DFT results

r2SCAN run on monoclinic Ti4GeSi3 in P2_1/m finished: worst-axis ρ0λ = 37.8 ×10⁻¹⁶ Ω m²
r2SCAN run on V2FePt3 in Cmmm finished: worst-axis ρ0λ = 38.1 ×10⁻¹⁶ Ω m²
r2SCAN run on tetragonal BaLa8Co4 in I4/m finished: worst-axis ρ0λ = 48.7 ×10⁻¹⁶ Ω m²
r2SCAN run on orthorhombic La3Ag4Zn4 in Immm finished: worst-axis ρ0λ = 22.9 ×10⁻¹⁶ Ω m², charge-current spin polarization Pj = -4 %
r2SCAN run on tetragonal TiRuIr2 in P4/mmm finished: worst-axis ρ0λ = 6.27 ×10⁻¹⁶ Ω m²
r²SCAN+U run on trigonal Sr3FeGe2O9 in P-3m1 finished: worst-axis ρ0λ = 104 ×10⁻¹⁶ Ω m², charge-current spin polarization Pj = 73 %
r2SCAN run on tetragonal CoCuSn4 in P4/mmm finished: worst-axis ρ0λ = 21.2 ×10⁻¹⁶ Ω m²
r2SCAN run on tetragonal Hf2VGa2 in P4/mbm finished: worst-axis ρ0λ = 69.5 ×10⁻¹⁶ Ω m²